Simulation summary

[transition-state theory on r2SCAN+rVV10] bare (0001) face of cobalt, reaction SiMe3(NMe2) → C5H14NSi* + H* (by C-H scission; SiMe3(NMe2) = (dimethylamino)trimethylsilane), in-plane cell area 0.84 nm², pressure of the gas 10 Pa (remark: this method missed its lab check on sticking probabilities; assumes that the H is carried off): common logarithm of the net per-site reaction rate in s⁻¹ at 150 °C, competition from other reactions ignored = 4.3, common logarithm of the net per-site reaction rate in s⁻¹ at 250 °C, competition from other reactions ignored = 3.9, common logarithm of the net per-site reaction rate in s⁻¹ at 350 °C, competition from other reactions ignored = 3.3, common logarithm of the net per-site reaction rate in s⁻¹ at 450 °C, competition from other reactions ignored = 2.9
[r²SCAN] Σ77 (645)[11-2] symmetric tilt grain boundary in diamond-cubic Si (remark: not checked against measurements; may depend on the cell's size): grain-boundary energy, γGB = 0.838 J/m^2, excess volume per unit area = 0.11 Å
[TASK on r2SCAN geometries] Ge:In (Fd-3m, [In] = 3.4×10²⁰ cm⁻³, 0.781% of Ge sites), neutral dopants in a periodic supercell, undoped r2SCAN lattice parameters, without SOC, CBM taken at L (remark: not checked against measurements): v_doped/v_undoped (band velocity at the Fermi surface, supercell folding corrected) = 0.97, unfolded spectral weight at the Fermi level = 90 %, In character of the band at the Fermi surface = 3.1 %, wavefunction weight of the undoped band on the replaced atom at kF = 0.8 %
[B3LYP-D4/C-PCM with no outer waters] [Zn(C₂H₇NO)(OH)(H₂O)]⁺ cation in water, distorted tetrahedral, singlet, ligand bound by 1 alcohol OH and 1 amine N, protonated at coordinated alcohol O; ligand, in any protonation state: ethanolamine: bond distance between the zinc centre and the ligand's amine N atom = 2.040 Å, bond length from Zn to the ligand's alcohol OH = 2.126 Å, Zn–OH bond length = 1.876 Å, Zn–OH₂ distance = 2.069 Å
[PBE0-D3(BJ)//ωB97X-D3(BJ)] gas-phase dissociation Ta(NtBu)(NEt2)3 → Ta(NEt2)3 + NtBu (remark: not checked against measurements): bond dissociation energy (BDE) at 0 K = 6.22 eV
[DFT-LDA] halite-type ZnO with magnesium replacing 8.33% of the host cations, fully relaxed, single Zn₄₄Mg₄O₄₈ SQS (remark: not checked against measurements): cell length a = 4.208 Å
[rev-vdW-DF2] W(110) (clean surface), ordered monolayer of the carboxylic acid C7H6O2 (R-COOH → RCOO* + ½ H2, R = phenyl), 4.72 molecules/nm², 2 per cell (remark: this kind of calculation missed its lab check; such changes were mostly too negative): coating-induced work function change = -2.02 eV
[HSE06 + Boltzmann transport with a constant mean free path] Mo₆AgS₈ (space group #148), geometry optimized at the r²SCAN level (remark: the same calculation in r2SCAN missed its lab check): ordinary RH (B ∥ a, B → 0, 295 K) = -4.08 ×10⁻¹⁰ m³/C, normal Hall coefficient at 295 K in a weak magnetic field parallel to c (negative for n-type conduction) = -3.12 ×10⁻¹⁰ m³/C, direction-averaged ordinary low-field Hall coefficient RH at 295 K (negative for electrons) = -3.76 ×10⁻¹⁰ m³/C
[r2SCAN+rVV10] MgCp2 adsorbed on α-cristobalite SiO2(101) with 4.9 single silanols per nm², adsorbed without dissociation, 0.61/nm² (remark: partly dissociated, with a bond stretched by over 18%): shortest bond from adsorbate Mg to surface O = 2.04 Å, largest adsorption-induced change in Mg-C bond length = 1.007 Å, largest change in C–C bond distance upon adsorption = 0.014 Å
[r²SCAN] polar orthorhombic (Pca21) HfO2 with Gd on 6.25% of the cation sites and Ta on 6.25% of the cation sites, stress-free, one quasi-random Hf28Gd2Ta2O64 cell (remark: not checked against measurements): ⟨ε∞⟩ = 4.75
[r2SCAN+rVV10] one sodium atom on a suspended hexagonal BN single layer with one nitrogen monovacancy (remark: this method missed its lab check): E_bind at the most favourable binding site, free-atom reference, positive when bound = 0.98 eV, penetration transition-state energy vs. free atom = 3.67 eV, relative energy of the deepest site (zero: Na atom in its bulk) = 0.16 eV, transition-state energy for passing through the sheet, relative to bulk Na = 4.80 eV, energy at the global minimum site vs. adatom on the pristine sheet = -0.84 eV, saddle-point energy for permeation through the sheet, relative to an adatom on the pristine sheet = 3.81 eV
[r²SCAN] amorphous In-Ga-Zn-O (In:Ga:Zn = 1:3:2), 36 Ga atoms, pristine, quenched model 4 (remark: not checked against measurements; a learned potential made the glass): site-averaged Ga 1s binding energy shift ΔEB neglecting final-state effects for the 30 atoms with a first coordination shell of 4 O, relative to the overall Ga average = 0.01 eV, site-averaged Ga 1s binding energy shift ΔEB neglecting final-state effects for the 6 atoms with a first coordination shell of 5 O, relative to the overall Ga average = -0.07 eV
[RPBE//rev-vdW-DF2] dissociation of adsorbed cyclo[CH(O)CHCHCHCH] into adsorbed Cp and O on Rh(111) (remark: not checked against measurements): reaction energy E_rxn, non-interacting separate adsorbates = -0.95 eV
[transition-state theory on optB88-vdW//r2SCAN+rVV10] amorphous Si3N4 with 4.3 NH2 and 4.3 NH per nm², reaction N-H* + Hf(NMe2)4 → N-Hf(NMe2)3* + HNMe2 (Hf(NMe2)4 = tetrakis(dimethylamido)hafnium) at a full inhibitor layer of acetylacetone (enol) (bound by Hacac + NH2* → C5H7O2* + NH3; 3.4 per nm²), 1.16 nm² cell, gas at 10 Pa (remark: not checked against measurements; from a constrained structure, not a true saddle; its edge-sharing tetrahedra may be unusually reactive; one patch of a glass that a learned potential made; the final products' energy is unknown; the slab has a lower form; with estimated vibrations): common logarithm of the net per-site reaction rate in s⁻¹ at 150 °C, competition from other reactions ignored = -63.9, common logarithm of the net per-site reaction rate in s⁻¹ at 250 °C, competition from other reactions ignored = -52.9, common logarithm of the net per-site reaction rate in s⁻¹ at 350 °C, competition from other reactions ignored = -45.5
[PBE0-D3(BJ)//ωB97X-D3(BJ)] gas-phase dissociative electron attachment e⁻ + SiMe2(SH) → SiMe(SH) + CH3⁻ (remark: not checked against measurements): 0 K thermochemical limit for the reaction = 2.42 eV
[r2SCAN with a full core hole] low-density a-InGaZnO₄ model with ρ = 5.24 g·cm⁻³, O atom (neighbours Ga at 1.89 Å (which has 4 O), Ga at 1.96 Å (4 O), Ga at 2.01 Å (4 O); 1.77 Å from the defect) at an O vacancy (charge +2; the missing O was bonded to 2 Ga and 1 Zn; nearest metals Ga at 1.8 Å, Ga at 2.0 Å, Zn at 2.3 Å, Zn at 3.0 Å and Zn at 3.7 Å), spectrum broadened by 1 eV, photon energies calibrated using the experimental ZnO peak (remark: such values missed their lab check; a learned potential made the glass; includes a lasting rearrangement of the glass): O K-edge absorption onset at a cross section of 0.25 Mb = 532.39 eV, centre of gravity of the oxygen K-edge X-ray absorption spectrum over 528–548 eV = 538.35 eV, energy position of peak 1 of 2 in the O K-edge X-ray absorption near-edge structure = 534.3 eV, position of the 2nd of 2 oxygen K-edge absorption peaks = 537.0 eV